DFT results

HfZrO4 (space group Pc), Ta on Hf's site, polar orthorhombic phase, Hf and Zr in alternate (001) planes, charge -2, spin 1/2, about C1 symmetry by HSE06 (remark: this charge is never the stable one) => net spin on all the Hf atoms 0.09 electrons, net spin on all the O atoms 0.25 electrons, net spin on all the Ta atoms 0.62 electrons, net spin on all the Zr atoms 0.04 electrons
m-hafnium oxide, strontium–niobium complex (Sr<sub>Hf</sub>–Nb<sub>Hf</sub>), defect charge 0, electron spin 1/2, point symmetry ~C1 by DD-PBE0 on HSE06 geometries (remark: this charge is never the stable one) => net spin on all the Hf atoms -0.03 electrons, net spin on all the Nb atoms 0.00 electrons, net spin on all the O atoms 1.01 electrons, net spin on all the Sr atoms 0.02 electrons